Simulation summary

formula  system  method  remark  result
hydroxylated monoclinic HfO₂(1̄11) slab with a terminal OH density of 2.3 nm⁻² and a bridging OH density of 2.3 nm⁻²  bis(ethylcyclopentadienyl)ruthenium adsorbed on a full inhibitor layer of (dimethylamino)trimethylsilane (bound by SiMe3(NMe2) + H* → SiC3H9* + C2H7N; 3.1 per nm²), less one molecule per cell,, 1.31 nm² cell  transition-state theory on optB88-vdW//r2SCAN+rVV10  not checked against measurements; the reference layer relaxed to a lower form; with estimated vibrations  Arrhenius activation energy of molecular desorption (250 °C) 0.72 eV; log10 of the rate constant of molecular desorption in s⁻¹ (150 °C) 9.7; log10 of the rate constant of molecular desorption in s⁻¹ (250 °C) 11.3; log10 of the rate constant of molecular desorption in s⁻¹ (350 °C) 12.4
clean TiN(100) surface  reaction C6H4N3* + H2 → benzotriazole + H* at a full inhibitor layer of benzotriazole (bound by benzotriazole → C6H4N3* + ½ H2; 5.0 per nm²), 1.78 nm² cell, gas at 10 Pa  transition-state theory on r2SCAN+rVV10  this method missed its lab check on layers' densities and losses  log10 of the rate constant of desorption of the gaseous product in s⁻¹ (250 °C) 0.5; log10 of the reaction probability per collision (250 °C) -15.2